Simulation summary

SnO₂(101)–Pt(111) interface by r²SCAN+rVV10 with HSE06 band edges → φ_Bn 0.49 eV